crystal; symmetry; case; method; remark; result; measured
Ti3Mn; No. 225; -; DFT (r2SCAN); -; "shear modulus 52 GPa; Young's modulus 130 GPa"; -
ScGaO3; No. 185; (11-20) surface; DFT (r2SCAN); -; surface energy 1.1 J/m²; -
NaIrSe2; No. 164; -; r²SCAN+rVV10; -; formation energy -0.7 eV per atom; -
Y7HgZr8N16; No. 2; -; DFT (PBEsol); -; net magnetic moment 0.0 μB per atom; -
Sc6Se2S3; No. 12; -; DFT (PBEsol); -; bulk modulus 88 GPa; -
Ca7SnV8O16; No. 5; (1 0 0) surface; DFT (r2SCAN); may be polar; surface energy 0.8 J/m²; -
delta-SrSiO3; -; -; HSEsol; -; net magnetic moment 0.0 μB per atom; -
V4P3; No. 63; -; DFT (r2SCAN); -; "density 5.33 g/cm³; energy above competing phases -12 meV/atom; cohesive energy 5.06 eV/atom; states at Fermi level 0.57 per eV per atom"; -
BaMgTe2; Pnma; -; DFT (r2SCAN); -; "density 4.88 g/cm³; energy above competing phases 48 meV/atom; cohesive energy 3.62 eV/atom"; -
HfTiC; C2/m; dilute Sr solute; DFT (r2SCAN); -; "heat of solution of Sr 3.37 eV; heat of solution of Sr at saturation 3.37 eV; change of volume by one atom of Sr 11.5 Å³"; -
K5Bi4; C2/m; -; r²SCAN+rVV10; -; mean energy of a set of vacancies 0.71 eV; -
WAl5; No. 182; (0001) surface, slab: large; DFT (r2SCAN); -; adsorption energy of O by r2SCAN -2.133 eV; -
Ti2V2C3; No. 12; -; DFT (r2SCAN); -; "elongation of the equilibrium shape 1.04; flatness of the equilibrium shape 1.04; share of the equilibrium shape on its main form of face 64 %; mean surface energy of the equilibrium shape 2.23 J/m²; formation energy of a 5 nm particle -0.601 eV per atom; sphericity of the equilibrium shape 0.83"; -
FeB-type ZrGe; -; (1 1 0) surface; DFT (r2SCAN); on (110), next to Ge and Zr; energy of H2's fragments side by side in r2SCAN -0.53 eV; -
spinel CdIn2O4; Fd-3m; -; DFT (r2SCAN); -; "density 6.93 g/cm³; energy above competing phases -17 meV/atom; cohesive energy 4.16 eV/atom"; density 6.92 g/cm³ (spinel, powder)
V2O3(SeO4)2; C2/c; -; DFT (r2SCAN); -; "depth of the self-trapped electron's level 1.19 eV; electron self-trapping energy 0.50 eV"; -